Simulation summary

VNb₂HfC₄ (space group I4/mmm), neutral Nb_{Hf} defect, 32-atom cell, chemical potentials of the pure elements by PET-MAD-S 1.6 (machine-learned potential) → formation energy 0.68 eV
ordered In₀.₄Al₀.₆P (space group I-4m2), neutral V_{P} defect (next to 2 Al and 2 In), 30-atom cell, chemical potentials of the pure elements by hybrid DFT (HSE06) (remark: doubtful: it includes the strain energy of another functional's geometry) → formation energy 3.82 eV